compound & space group & theory & hole effective mass (harmonic mean over directions) [m_0] & mixing enthalpy with respect to Pm Al$_4$TeSeS$_2$ and Pm Ga$_4$TeSeS$_2$ [meV per atom] \\
\hline
Al3GaTeSeS2 & P1 & PBEsol & 0.882 & -11.86 \\